Within r2SCAN meta-GGA, CaMgPd2Al2 (P-3m1) is found to have a wavelength (dip in reflectance) of 450 nm and a reflectance (dip in reflectance) of 31 %.

Ge2Br3Cl (No. 12) was studied in r2SCAN+rVV10 shifted to the HSE06 gap, where its refractive index at long wavelengths equals 2.25, its electronic permittivity equals 5.08, its refractive index at 589 nm equals 2.38, its birefringence at long wavelengths equals 0.187, its birefringence at 589 nm equals 0.231 and its Abbe number equals 14.

Within r2SCAN meta-GGA, Y6AlS5 (No. 12) is found to have a resistivity times mean free path along worst axis of 21.1 ×10⁻¹⁶ Ω m².

potassium tetrabromomercurate (No. 55) was studied in r2SCAN+rVV10, where its nearest neighbours (Hg–Br) equals 2.60 Å and its nearest neighbours (K–Br) equals 3.27 Å.

Cs6MoP4 (P63mc) was studied in r2SCAN+rVV10 shifted to the HSE06 gap, where its refractive index at long wavelengths equals 2.52, its electronic permittivity equals 6.37, its refractive index at 589 nm equals 3.04, its birefringence at long wavelengths equals 0.038, its birefringence at 589 nm equals 0.182 and its onset of direct absorption at 1 per μm equals 1.55 eV.

MnGaSe3 (No. 36) was studied in r2SCAN+rVV10, where its plasma frequency equals 1.35 eV, its rms Fermi velocity equals 2.41 ×10⁵ m/s, its resistivity times mean free path equals 74.2 ×10⁻¹⁶ Ω m², its lowest plasma frequency equals 1.11 eV, its highest plasma frequency equals 1.65 eV and its resistivity times mean free path along best axis equals 54.3 ×10⁻¹⁶ Ω m².

Within r2SCAN+rVV10, Bi2Sn2Se5 (No. 164) is found to have an electron mass (in the ab plane) of 0.15 m_e and an electron mass (along c) of 1.0 m_e.

Within r2SCAN meta-GGA, Na3AlCr2Se6 (C2/m) is found to have a magnetisation of 0.28 T.

Within r2SCAN+rVV10, C16H11Cl2NO4 (P-1) is found to have an energy of formation of -0.21 eV/atom.

Within r2SCAN+rVV10, Sr3As (R-3m) is found to have an interband ε2 (3 eV) of 3.9 and an interband ε2 (5 eV) of 3.4.

Within r2SCAN+rVV10 shifted to the HSE06 gap, AgBrF5 (No. 2) is found to have a refractive index at 589 nm (at 34° from a) of 1.76, a refractive index at 589 nm (at 16° from b) of 2.01 and a refractive index at 589 nm (at 37° from c) of 3.41.

RaFe2OS2 (Pmmn) was studied in r2SCAN meta-GGA, where its volume equals 21.5 Å³/atom.

Within r2SCAN meta-GGA, Ti3TaC2 (No. 166) is found to have a unscreened plasma energy of free electrons of 3.78 eV, a least unscreened plasma energy over polarisations of 3.70 eV, a lowest plasmon of 18.83 eV, a sunlight absorbed by an opaque piece of 47 %, a daylight through a 10 nm film of 29 % and a width of hyperbolic range of 0.00 eV.

KAgRe2O8 (No. 12) was studied in r2SCAN meta-GGA, where its volume equals 16.4 Å³/atom.

Within r2SCAN meta-GGA, sodium arsenide (No. 185) is found to have a mean Bader charge (Na) of 0.77 e and a mean Bader charge (As) of -2.32 e.

SrCu(SO4)2 (No. 2) was studied in r2SCAN+U, where its Neel temperature equals 0.66 K, its mean field temperature equals 2.3 K, its Curie Weiss temperature equals -2.1 K, its magnon bandwidth equals 1.2 meV and its fastest magnon speed equals 0.80 km/s.

Within r2SCAN meta-GGA, Cs2RhCl2F4 (No. 139) is found to have a net moment of 0.11 μB/atom.

Within r2SCAN meta-GGA, La2Cu5Si3 (No. 72) is found to have a field gradient Vzz (La) of 5.09 ×10²¹ V/m², a field gradient's asymmetry (La) of 0.24, a quadrupole coupling size (La) of 25.4 MHz and a highest NQR line (La) of 5.40 MHz.

YbNi2H6 (No. 191) was studied in r2SCAN meta-GGA, where its nearest neighbours (Ni–H) equals 1.61 Å and its nearest neighbours (Yb–H) equals 2.42 Å.

Cs3Sc2NpS6 (No. 12) was studied in r2SCAN+rVV10, where its largest spin moment within a sphere equals 3.58 μB.

Within r2SCAN meta-GGA, MgRhPt2 (Cmmm) is found to have a shear modulus of 101 GPa, a Young's modulus of 261 GPa, a Poisson ratio of 0.29, a density of 14.5 g/cm³, a hydrostatic bulk modulus of 209 GPa and a universal anisotropy index of 0.57.

Within r2SCAN meta-GGA, Mg6Au5In (Immm) is found to have a resistivity times mean free path along worst axis of 12.3 ×10⁻¹⁶ Ω m².

Within r2SCAN meta-GGA, Ag7Te (No. 225) is found to have an electrons per atom (filled shells, Ag 4d) of 9.9, a band centre from the Fermi level (filled shells, Ag 4d) of -4.95 eV, an electrons per atom (filled shells, Te 5s) of 1.9, a band centre from the Fermi level (filled shells, Te 5s) of -12.08 eV, an electrons per atom (filled shells, Te 5p) of 4.4 and a band centre from the Fermi level (filled shells, Te 5p) of -4.51 eV.

Mg4MnRh5 (No. 123) was studied in r2SCAN meta-GGA, where its shear modulus equals 69.3 GPa, its Young's modulus equals 178 GPa, its Poisson ratio equals 0.28, its density equals 7.61 g/cm³, its hydrostatic bulk modulus equals 135 GPa and its universal anisotropy index equals 0.36.

Within r2SCAN meta-GGA, CaMgAg2Au4 (No. 166) is found to have an energy of formation of -0.41 eV/atom.

Ca2HfRh4As3 (No. 115) was studied in r2SCAN meta-GGA, where its mean interband ε2 from 800 to 2500 nm equals 26.

Within r2SCAN+rVV10, Na4ScPu3Se8 (R-3m) is found to have a net moment of 0.94 μB/atom.

Within r2SCAN meta-GGA, K2Ni2NpSe4 (No. 12) is found to have a nearest neighbours (Ni–Se) of 2.44 Å, a nearest neighbours (Np–Se) of 2.87 Å and a nearest neighbours (K–Se) of 3.31 Å.

Within r2SCAN meta-GGA, La3SnO6 (R-3) is found to have a hole mass (in the ab plane) of 11 m_e and a hole mass (along c) of 10 m_e.

Within r2SCAN+rVV10 shifted to the HSE06 gap, Tl5IF4 (No. 12) is found to have a calculated onset above band gap of 0.41 eV, an onset of direct absorption at 10 per μm of 3.30 eV, a direct absorption at 589 nm of 0.00 per μm and an efficiency of an ideal solar cell 0.5 μm thick by direct absorption of 5.4 %.

Y2Ni3B6 (Cmmm) was studied in r2SCAN meta-GGA, where its elastic constant (C11) equals 361 GPa, its elastic constant (C12) equals 115 GPa, its elastic constant (C13) equals 110 GPa, its elastic constant (C22) equals 422 GPa, its elastic constant (C23) equals 88.4 GPa and its elastic constant (C33) equals 356 GPa.

Within r2SCAN+rVV10, YCoB (P4/nmm) is found to have a shear modulus of 70.9 GPa, a Young's modulus of 171 GPa, a Poisson ratio of 0.21, a density of 5.63 g/cm³, a hydrostatic bulk modulus of 92.1 GPa and a universal anisotropy index of 0.84.